Crystal & Space group & System & Method & Electron affinity [eV] & experiment \\
\hline
TiO$_2$ (titanium oxide) & Pnma & (001) facet, 4.5 Å thick & r²SCAN & 4.10 & TiO2 (phase not stated): electron affinity 3.9 eV \\
InGaNSb & P3m1 & (11$\bar{2}$0) facet, 7.8 Å thick & PBE+D4 & 4.30 & - \\